{"compound": "monoclinic Ga2S3", "system": "(010) facet, 12.6 Å thin film", "method": "DFT (LDA)", "surface energy σ [J/m²]": 0.6}
{"compound": "CdMgSSe", "space_group": "#156", "system": "(11-20) facet, 8.3 Å thin film", "method": "DFT-PBEsol", "surface energy σ [J/m²]": 0.4}
{"compound": "RuNiGe2", "space_group": "Pmn21", "system": "(100) surface, 9.4 Å film", "method": "DFT (LDA)", "remark": "doubtful: it includes the strain energy of another functional's geometry", "surface energy σ [J/m²]": 2.0}
{"compound": "RuWO4", "space_group": "#113", "system": "(100) facet, 4.8 Å thin film", "method": "DFT-r2SCAN", "remark": "doubtful: it includes the strain energy of another functional's geometry", "surface energy σ [J/m²]": 1.4}
{"compound": "TiZrO4", "space_group": "#119", "system": "(100) facet, 3.9 Å thin film", "method": "DFT-PBEsol", "surface energy σ [J/m²]": 0.7}
{"compound": "PbSnGe2", "space_group": "#156", "system": "(11-20) facet, 8.9 Å thin film", "method": "PBE+D3(BJ)", "remark": "doubtful: it includes the strain energy of another functional's geometry", "surface energy σ [J/m²]": 0.6}
{"compound": "NbMo2CN2", "space_group": "P3m1", "system": "(11-20) surface, 7.3 Å film", "method": "PET-OMAD-S (machine-learned potential)", "surface energy σ [J/m²]": 2.7}
{"compound": "wurtzite InAs", "system": "(11-20) facet, 8.5 Å thin film", "method": "DFT-PBE", "remark": "doubtful: it includes the strain energy of another functional's geometry", "surface energy σ [J/m²]": 0.4, "experiment": "InAs (F-43m): surface energy 0.43 J/m² (single crystal, (110) face, indentation)"}
{"compound": "CuPt", "space_group": "#166", "system": "(10-11) facet, 4.6 Å thin film", "method": "DFT-PBE", "remark": "doubtful: it includes the strain energy of another functional's geometry", "surface energy σ [J/m²]": 1.9}
{"compound": "ZrHfN2", "space_group": "#123", "system": "(110) facet, 9.1 Å thin film", "method": "DFT-PBEsol", "remark": "doubtful: it includes the strain energy of another functional's geometry", "surface energy σ [J/m²]": 1.8}
{"compound": "Rh2GeSi", "space_group": "#31", "system": "(100) facet, 6.4 Å thin film", "method": "PET-OMat-S (machine-learned potential)", "surface energy σ [J/m²]": 1.4}
{"compound": "monoclinic NaOH", "space_group": "P21/m", "system": "(010) surface, 5.1 Å film", "method": "DFT-r2SCAN", "surface energy σ [J/m²]": 0.6}
{"compound": "rock salt ZnO", "system": "(001) facet, 10.8 Å thin film", "method": "MACE-MPA-0 (machine-learned potential)", "surface energy σ [J/m²]": 0.7}
{"compound": "BiPO4", "space_group": "Cmcm", "system": "(001) surface, 10.8 Å film", "method": "DFT (LDA)", "surface energy σ [J/m²]": 0.5}
{"compound": "MoGe", "space_group": "#191", "system": "(10-10) facet, 10.9 Å thin film", "method": "DFT (LDA)", "remark": "doubtful: it includes the strain energy of another functional's geometry", "surface energy σ [J/m²]": 2.1}
{"compound": "C49 TiSi2", "system": "(001) facet, 8.9 Å thin film", "method": "DFT-PBE", "remark": "doubtful: it includes the strain energy of another functional's geometry", "surface energy σ [J/m²]": 1.6}